Calculated properties

Calculations on the band of the Si-O stretch of OH bonded to Si (mixed with the bend of OH bonded to Si; motion of the slab's own bonds; 5 modes per cell) at the reacting site before the step O-H* + HfBr4 → O-HfBr3* + HBr on α-cristobalite SiO2(101) with a single-silanol density of 4.9 nm⁻² (1.6 nm² cell) with DFT-PBEsol (remark: not checked against measurements; rough, from few k-points) yield an IR band intensity per simulation cell (sum over both field directions parallel to the surface) of 720 km/mol.
Calculations on the band of the symmetric Si-H stretch of SiH2 bonded to two Si (one mode per cell) at the reacting site after the step SiH2(g) → SiH2* (at the two atoms of one dimer (bare Si and bare Si)) on bare Si(001)-2×1 (2.4 nm² cell) with r2SCAN+rVV10 (remark: not checked against measurements; this method's intensities are noisy on Si and Ge, and weak ones by twofold or more; the product may have lower forms) yield an IR intensity per cell with the field normal to the surface of 36 km/mol.